{"formula": "HfFe2PbO6", "sg": "Pmn2_1", "xc": "MS-B86bl", "remark": "not the ground state; doubtful: it includes the strain energy of another functional's geometry", "formation energy [eV per atom]": -1.68}
{"formula": "BeP2", "sg": "C2/c", "case": "(001) surface, 11.2 Å film", "xc": "HSE06", "calculated band gap [eV]": 1.32}